Substitutional Sb on the W site (site 1 of 3) in TaW3S5Se3 in #156 (1 in 9) was studied in r2SCAN+D3(BJ), where its DOS within ~0.4 eV of EF equals 0.261 states/eV per atom.

Within r²SCAN, CaScCuSe3 in P21/m is found to have a unit-cell parameter a of 7.958 Å, a lattice parameter b of 3.890 Å and a c of 8.824 Å.

Within r²SCAN, LaYFe2CGe2 in #8 is found to have a formation energy from the elements of -0.5 eV/atom.

Within GGA-PBEsol, a neutral Si vacancy in Ag2SiTe3 in P21/c (24-atom cell) is found to have a mean outward NN displacement Δr around the defect of -0.275 Å and a maximum atomic displacement in the host lattice of 0.987 Å.

The (110) surface of Ta3Nb4 in I4/mmm (9.3 Å film) was studied in r²SCAN, where its theoretical energy gap equals 0.0 eV.

The (11-20) surface of MgYRh4Sb2 in R-3m (4.4 Å film) was studied in HSE, where its electron work function equals 3.5 eV.

Within HSE, substitutional Sn on the Ti site (site 2 of 2) in D024 TiPd3 (1 in 12) is found to have a DOS within ~0.4 eV of EF of 0.242 states/eV per atom.

A (110)-oriented surface of Cs3BAs2 in #15 (13.5 Å film) was studied in EV93, where its valence band maximum below the vacuum level equals 2.2 eV.

Within HISS, the (11-20) surface of CsGaBiH in P3m1 (13.6 Å film) is found to have a theoretical smallest direct gap of 1.714 eV.

Substitutional Se on the S site (site 3 of 6) in Sn2S3Te in #156 (1 in 18) was studied in r2SCAN+D3(BJ), where its substitutional energy equals 0.2 eV.

The neutral Pt vacancy (14-fold site) in Pt3NiAl4 in #123 (32-atom cell, from the pure elements) was studied in MACE-MPA-0 (machine-learned potential) (remark: doubtful: it relaxed to a cell whose proportions differ from the given one's by over 8%), where its E_form equals 1.6 eV.

Within r²SCAN, substitutional Al on the B site (site 4 of 5) in In2B5N7 in #8 (1 in 15) is found to have a unit-cell parameter a of 14.19 Å, a lattice parameter b of 2.730 Å, a c of 6.716 Å, a mean dopant–neighbour distance over the 4 closest atoms of 1.846 Å and a volume change per atom of 3.039 %.

The (11-20) surface of RbTlI2 in R3m (9.8 Å film) was studied in GGA-PBEsol, where its valence band maximum below the vacuum level equals 5.1 eV.

Within r²SCAN, substitutional Pb on the In site in In2GaBSb4 in #25 (1 in 8) is found to have a substitutional energy of 1.1 eV.

Within GGA-PBEsol, a neutral O interstitial in TaMo in P4/nmm (32-atom cell) is found to have a DOS within ~0.4 eV of EF of 0.640 states/eV per atom.

A (010)-oriented surface of Hg2Zn3Se4Te in #160 (6.3 Å film) was studied in rev-vdW-DF2, where its EA equals 4.4 eV.